Within r2SCAN+rVV10, a Hf atom (bonded to 4 N, and to O of the surface) of intact adsorbed Hf(NEt2)4 on hydroxylated m-HfO2(-111) with terminal and bridging OH coverages of 2.3 and 2.3 nm⁻² (coverage 0.57 per nm²) (remark: at best metastable, as a reacted form is lower) is found to have a shortest Hf–N bond length of 2.07 angstrom, a maximum Hf–N bond length of 2.12 angstrom, a length of the Hf-O bond to the substrate of 2.30 angstrom and a height h above the top non-H atom of the adsorbate-free slab of 2.4 angstrom. Within r2SCAN+rVV10, the band of the wag of CH2 bonded to two C (mixed with the twist of CH2 bonded to two C; 4 modes per cell) at the reacting site after the step O-H* + Ir(EtCp)(cod) → O-Ir(cod)* + EtCpH (cod = 1,5-cyclooctadiene) on α-cristobalite SiO2(101) with 4.9 single silanols per nm² (1.6 nm² cell) (remark: the product may have lower forms) is found to have a band composition (share of the assigned motion) of 63 %. Within HISS, a C vacancy near the interface of SiO2 on 4H-SiC(1-100) (2.1 Å into the 4H-SiC from interface 2, at a site bonded to 4 Si, Fermi level at the VBM of 4H-SiC, against graphite) (remark: one site in one model; not checked against measurements) is found to have a formation energy, charge state 0 of 5.10 eV, a formation energy, charge state -1 of 8.09 eV and a formation energy, charge state -2 of 11.37 eV. A Zn atom (neighbours O at 1.93, 1.98, 2.01 and 2.09 Å; nearest metal Zn at 2.76 Å; 2.12 Å from the defect) at an O vacancy holding one H (charge 0; as H on metal; the missing O was bonded to 4 Zn; nearest metals Zn at 1.8 Å, Zn at 1.9 Å, Zn at 2.1 Å, Zn at 2.4 Å and Zn at 3.6 Å) in amorphous Ga-Zn oxide (Ga:Zn = 1:5) was studied in HSE06 on r2SCAN geometries (remark: a learned potential made the glass; this form is never the stable one in HSE06), where its s-orbital spin population in the atom's PAW sphere equals 0.003 electrons, its p contribution to the atom's net spin in its projector augmented-wave (PAW) sphere equals 0.003 electrons and its nd↑ − nd↓ in the atom's PAW sphere equals 0.001 electrons. a vacant Ge site near the boundary between Al2O3 and a Ge(001) substrate (4.7 Å into the Ge from interface 1, the upper (001) face of Ge against Al2O3, at a site bonded to 4 Ge) was studied in HSE (remark: one site in one model), where its M_tot (spin) for charge state -2 equals 0.00 Bohr magnetons and its smallest Ge-Ge interatomic distance across the vacant site (charge state -2) equals 3.08 angstrom. Fe_3 cluster on the clean TaC(100) surface (lowest flat-lying form) was studied in r2SCAN+rVV10, where its minimum Fe-Fe interatomic distance in the cluster equals 2.33 angstrom, its d_min to surface C equals 1.84 angstrom, its net Bader charge of the cluster equals 0.38 e, its Hirshfeld-partitioned net spin moment on the supported cluster equals 9.1 Bohr magnetons and its cluster/support interaction energy with the isolated cluster kept at its adsorbed geometry (positive for attraction) equals 7.48 eV. A pair made of calcium at the gallium position and cadmium at the gallium position (Ca_Ga–Cd_Ga) in GaN (in its lowest form at each charge) was studied in HSE (remark: the spin is unsure; not checked against measurements), where its Ω_rel for q = +1 with EF at the valence-band maximum equals 20.3 Å3, its trace of the relaxation volume tensor for q = +1, EF at the CBM equals 26.4 Å3, its formation energy shift per percent of tensile biaxial (001) strain, q = +1, at EF = EV equals -446 meV/%, its minimum ∂E_form/∂ε over orientations, uniaxial tension along [100] with lateral relaxation, charge state +1, Fermi level at Ev equals -173 meV/% and its maximum strain derivative of the defect formation energy over orientations, uniaxial tension along [100], charge state +1, Fermi level at the VBM equals -112 meV/%. Within HSE, a pair made of fluorine at the oxygen position and germanium at the lanthanum position (F_O–Ge_La) in hexagonal La2O3 (P-3m1) (charge +1, spin 1/2, on the O site with 6 La at a mean 2.73 Å, about Cs symmetry, nucleus: Ge with 4 O at 1.88 to 1.93 Å, part of the defect and with the most spin) (remark: this charge is never the stable one; the isotropic part lacks core polarization) is found to have an isotropic ⁷³Ge hyperfine constant of -692 MHz and a uniaxial part (A∥ − A_iso)/2 of the Ge-73 hyperfine tensor of -12.5 MHz. Within r2SCAN+rVV10, the band of the C-H stretch of CH3 bonded to Si (the higher in wavenumber of 2 such; one mode per cell) at the reacting site after the step SiMe3Cl → SiMe3* + Cl* on clean alpha-Al2O3 (0001) (1.4 nm² cell) (remark: such values missed their lab check in r2SCAN+rVV10; other bonds also changed, which the equation doesn't show; the product may have lower forms) is found to have a vibrational frequency in the harmonic approximation of 3029 cm-1, an anharmonic vibrational frequency in the Morse approximation of 2903 cm-1 and a harmonic band position after H → D exchange of 2214 cm-1. Within LAK on r2SCAN geometries, ZnO (P63mc) with Ti on 6.25% of the Zn sites (2.6×10²¹ cm⁻³) (periodic array of neutral dopants, at the undoped r2SCAN lattice, site symmetry m, no spin-orbit coupling) (remark: not checked against measurements; another form is close in energy, and other methods may prefer it) is found to have an EF relative to the CB edge (undoped host, equal number of excess electrons, jellium countercharge) of 1.746 eV. heavily lead-doped GaN (P63mc, 2.78% of the gallium replaced, 1.2×10²¹ dopant atoms/cm³) (periodic array of neutral dopants, at the undoped r2SCAN lattice, no spin-orbit coupling) was studied in r²SCAN (remark: not checked against measurements; a negative gap means that bands overlap; its carriers are neither clearly free nor bound), where its calculated gap between occupied and unoccupied bands of the doped supercell at the sampled k-points equals -0.101 eV. Within r²SCAN, cadmium on the aluminum sublattice at a threading screw dislocation with b = [0001] in hexagonal AlN (P6_3mc) (Burgers vector [0001], line along [0001], lowest core structure found, one defect per 10.0 Å of line) (remark: not checked against measurements) is found to have a core-site defect level (0/-1) above bulk Ev of 1.63 eV and a bulk defect level (0/-1) above Ev of 0.66 eV. A pair made of boron at a substitutional site and boron at a substitutional site (B_C–B_C) in cubic C (Fd-3m) (charge -1, spin 1/2, about D3d symmetry, nucleus: C with 4 C at 1.54 Å, 4.25 Å from the atom with the most spin, mean of 6 alike) was studied in HSE, where its carbon-13 contact hyperfine coupling equals 0.83 MHz, its dipolar ¹³C hyperfine coupling constant T (A∥ = a_iso + 2T) equals 0.39 MHz, its net unpaired spin inside the atomic Voronoi polyhedron equals 0.002 electrons and its l = 1 component of the spin population in the atom's PAW sphere equals 0.001 electrons. Randomly distributed substitutional Nb on Al sites in cubic RuAl (Pm-3m) (6.1 per 100 lattice sites, or 12% of the Al sites) was studied in r2SCAN on PBEsol geometries, where its density of states at the Fermi level equals 0.70 states/(eV atom). The iodine interstitial (I_i) in cubic Pt (Fm-3m) (most stable site, I taken from HI with release of H2) was studied in r2SCAN+rVV10 on rescaled r2SCAN geometries (remark: not checked against measurements; run without spin, though r2SCAN would give the crystal moments; the small cell strains the interstitial, raising its energy), where its solution energy without ZPE correction equals 7.54 eV and its heat of solution with the ZPE correction calculated in r2SCAN equals 7.57 eV. Silver diffusion by exchange with a vacancy in tetragonal NbAl3 (I4/mmm) (on Al's site, paired with a vacancy of Al) was studied in r²SCAN, where its net atomic charge of Ag from Bader analysis, lowest-energy state equals -1.42 e, its μ(Ag) in the lowest-energy state equals 0 Bohr magnetons, its defect relaxation volume in the ground state equals 1.0 Å3, its closest Ag-Al contact in the lowest-energy structure equals 2.68 angstrom and its closest Ag-Nb contact in the lowest-energy structure equals 2.94 angstrom. Si on W's site in amorphous WN (mean over sites) was studied in RPBE on r2SCAN geometries (remark: not checked against measurements; a learned potential made the glass; only 1 site gave a value; sites were chosen for an easy hop of the host's atom), where its binding energy of the solute–V_W pair at neighbouring sites (positive = bound) equals -0.36 eV. Cadmium at the antimony position (Cd_Sb) in rhombohedral Sb2Te3 was studied in DD-RSH-CAM + a hydrogenic model with r2SCAN's band mass (remark: an unsure finite-size correction; spin-orbit coupling matters here, and is left out; this method missed its lab check), where its transition level ε(0/-1) measured from the VBM equals 0.00 eV and its transition level ε(0/-1) measured down from the CBM equals 0.28 eV. gaseous MnCp(CO)(PF3) (name: carbonyl(cyclopentadienyl)(trifluorophosphine)manganese) was studied in ωB97M-V//ωB97X-D3(BJ) (remark: a ground state's spin is unsure), where its electronic energy of the singlet state with respect to the triplet state equals 0.19 eV. Within r2SCAN+rVV10, initially unpassivated In0.5Ga0.5As(110) with chlorine adsorbed to an areal density of 4.1 atoms/nm² (1.46 nm² cell) (remark: a rebuilt layer, which a real surface needn't reach; the alloy is an ordered stand-in; this method missed its lab check on level shifts) is found to have a highest occupied state of the slab's upper half relative to the vacuum level of -6.40 eV and a LUMO level of the upper half of the slab relative to vacuum of -5.17 eV. Within r2SCAN on HSE06 geometries, cobalt at the tin position (Co_Sn) in cassiterite (SnO2) (charge +1, spin 1, about C2v symmetry, nucleus: Co with 6 O at 1.81 to 1.99 Å, part of the defect and with the most spin) (remark: transition-metal guests' couplings missed their lab check; the ground state is unsure; the orbital term is left out, and may be large; in a test radical the isotropic part was over 25% off the all-electron value) is found to have an isotropic HFC a_iso for cobalt-59 of -66.9 MHz and an axial part (A∥ − A_iso)/2 of the ⁵⁹Co hyperfine coupling of -50.2 MHz. Within optB88-vdW//rev-vdW-DF2, the elementary step CH3CH2OH* → CH3CHOH* + H* on CO-covered Ru(0001) with 9.8 preadsorbed CO per nm² (1.02 nm² cell) (remark: the same calculation in rev-vdW-DF2 missed its lab check on clean surfaces' barriers; the barrier may be too high, as the path starts above the reactants' lowest state; it binds differently on the clean surface) is found to have a TS energy shift, covered minus clean surface, gas-referenced of 0.45 eV. An In atom (bonded to 6 O; 3.99 Å from the defect) at an O vacancy (charge +2; the missing O was bonded to 3 Ga; nearest metals Ga at 1.7 Å, Ga at 2.1 Å, Ga at 2.2 Å, Ga at 2.5 Å and Ga at 3.3 Å) in amorphous In-Ga mixed oxide with a molar In-to-Ga ratio of 1:5 was studied in r²SCAN (remark: not checked against measurements; a learned potential made the glass; without the cell's charged background, about 0.2 eV higher per unit of positive charge; with the core hole its sign may differ), where its initial-state In 1s core-level binding energy shift relative to the In average in the defect-free film equals -0.58 eV and its initial-state In 1s core-level binding energy shift relative to the same atom in the defect-free structure equals 0.00 eV. A surface W atom (bonded to H and 10 W, and to O of the adsorbate; 0.1 Å above the adsorbate-free surface's top heavy atom) beside the adsorbed product of the step OH* → O* + H* (earlier: OH is adsorbed alone) on pristine tungsten (110) substrate (coverage 0.88 per nm²) was studied in r2SCAN+rVV10 (remark: the product may have lower forms), where its d(W–H) equals 1.92 angstrom, its shortest W–W bond length equals 2.72 angstrom, its longest W–W bond length equals 3.15 angstrom and its distance from surface W to the bonded O atom of the adsorbate equals 2.09 angstrom. A surface O atom (bonded to Zn, and to In of the adsorbate; accepting an H bond from O; 0.6 Å above the adsorbate-free surface's top heavy atom) beside the adsorbed product of the step O-In(NMe2)2* + H2O → O-In(NMe2)(OH)* + HNMe2 (earlier: In(NMe2)3 monomer binds at O-H and loses NMe2 as HNMe2) on hydroxylated wurtzite ZnO(0001) surface with 5.6 OH per nm² in bridge sites (coverage 0.92 per nm²) was studied in HSE06 ΔSCF on r2SCAN+rVV10 geometries (remark: its lab check passed, but had no case like this; the slab has an unscreened polarization field; the slab's own field lowers the top's lines by roughly 0.2 eV against the substrate's; the product may have lower forms), where its O 1s core ionization energy (relative to the vacuum level of the surface with no adsorbate, calibrated using one experimental peak) equals 531.86 eV and its O 1s chemical shift referenced to the substrate's own O 1s line equals -1.25 eV. Within DD-PBE0 on HSE06 geometries, strontium at the gallium position (Sr_Ga) in beta-Ga2O3 (charge +2, spin 3/2, on the Ga site with 6 O at a mean 2.00 Å, about Cs symmetry, nucleus: O with 3 Ga at 1.87 to 2.09 Å, 2.33 Å from the atom with the most spin, mean of 2 alike) (remark: a lower, rearranged state exists; a state with opposed spins is lower; the ground state is unsure) is found to have an a_iso(¹⁷O) of -26.0 MHz, a ¹⁷O dipolar hyperfine coupling T (A∥ = a_iso + 2T) of -20.2 MHz, a ¹⁷O quadrupole coupling constant of -3.83 MHz and a net unpaired spin inside the atomic Voronoi polyhedron of 0.371 electrons. An In atom (bonded to 6 O; 3.98 Å from the defect) at interstitial H (charge +1; as a hydroxyl; nearest metals Ga at 2.3 Å, Zn at 2.3 Å, Zn at 2.7 Å, Ga at 2.8 Å and In at 3.0 Å) in low-density amorphous InGaZnO4 (5.53 g/cm³) was studied in HSE06 on r2SCAN geometries (remark: such values missed their lab check, which had only other elements; a learned potential made the glass), where its quadrupole coupling constant C_Q of ¹¹⁵In equals 120 MHz. Within DD-PBE0 on r2SCAN geometries, In interstitial in a-Y2O3 (mean over cells' lowest sites) (remark: not checked against measurements; a learned potential made the glass) is found to have a transition level ε(+3/+1) measured from the VBM of 3.33 eV and a transition level ε(+1/0) measured from the VBM of 4.82 eV. Within r²SCAN, an O atom (of a hydroxyl; neighbours Zn at 1.96 Å (which has 4 O), Zn at 1.96 Å (4 O), Zn at 2.19 Å (5 O); H at 0.978 Å; 0.98 Å from the defect) at interstitial H (charge +1; as a hydroxyl; nearest metals Zn at 2.4 Å, Zn at 2.5 Å, Zn at 2.5 Å, In at 2.6 Å and In at 3.0 Å) in amorphous In-Ga-Zn-O (In:Ga:Zn = 2:1:2) (remark: such values missed their lab check; a learned potential made the glass; includes a lasting rearrangement of the glass) is found to have a ¹⁷O NMR quadrupolar coupling parameter C_Q of -5.90 MHz and a quadrupole asymmetry parameter η of 0.54. An O atom (bonded to 2 In and 1 Ga; 3.79 Å from the defect) at an O vacancy with one H 3.1 Å away (charge -1; as H on metal; the missing O was bonded to 1 Ga and 2 Zn; the metals nearest to the vacant site are Zn at 1.6 Å, Ga at 1.6 Å, Zn at 2.2 Å, Zn at 2.6 Å and In at 3.3 Å) in amorphous In-Ga-Zn-O (In:Ga:Zn = 2:1:1) was studied in HSE06 on r2SCAN geometries (remark: such values missed their lab check; a learned potential made the glass; the structure isn't a minimum in HSE06; it may ionize in a larger cell; metals trap two of the electrons, and in HSE06 such forms are almost never as stable as charge +1), where its ¹⁷O NMR quadrupolar coupling parameter C_Q equals 5.24 MHz. Within r²SCAN, Zn on Hf's site near the interface of amorphous HfO2 on amorphous In3GaZn2O8 (2.0 Å into the amorphous HfO2 from interface 1, at a site bonded to 8 O) (remark: one site in one model; a metastable level in HSE06; includes a wider rearrangement of the stack; involves a charge at which the stack's own anions bond to each other; not converged with the cell's size; the same calculation in HSE06 missed its lab check) is found to have a Fermi level above the amorphous In3GaZn2O8 VBM at which charge states 0 and -1 have equal formation energy of 0.52 eV. The ligand transfer F* + BCl3 → Cl* + BFCl2, which hands Cl to a top Ga atom (originally bonded to 5 F; already with 2 Cl in place of as many F) on 5-coordinated surface site of GaF3 (01-12) (2.01 nm² cell) was studied in RPBE//r2SCAN+rVV10 (remark: r2SCAN+rVV10 missed its lab check on barriers; a higher saddle may lie on the way; other bonds change too), where its ΔE‡ relative to the adsorbed state equals 1.26 eV and its Ea,overall (largest rise from any state to a later one, incl. desorption) equals 1.34 eV.